DFT-r2SCAN predicts that AuSr2Zn in P2_1/m has a cell length a of 6.295 Å, a unit-cell parameter b of 4.522 Å, a unit-cell parameter c of 9.016 Å, a ρ of 5.982 g/cc, a mean nearest-neighbour distance of 2.988 Å and a conventional unit cell angle β of 108.8 °.
rev-vdW-DF2 predicts that Cr3MnSe8 in R-3m ((0001) biaxial strain, ε = -1.5%) has a cell length a of 6.819 Å, a unit-cell parameter c of 18.11 Å, a ρ of 5.756 g/cc, a mean nearest-neighbour distance of 2.464 Å, a shortest Se nearest-neighbour distance of 2.460 Å and a largest Se–ligand distance in the first coordination shell of 2.475 Å.
DFT-HSE06 predicts that CdPb4S5 in I4/mmm has a cell length a of 4.186 Å, a unit-cell parameter c of 29.35 Å, a ρ of 7.111 g/cc, a mean nearest-neighbour distance of 2.725 Å, a shortest S nearest-neighbour distance of 2.598 Å and a largest S–ligand distance in the first coordination shell of 3.295 Å.
DFT-HSE06 predicts that Rb5CuBiSb in R3m has a cell length a of 6.275 Å, a unit-cell parameter c of 29.37 Å, a ρ of 4.087 g/cc and a mean nearest-neighbour distance of 3.303 Å.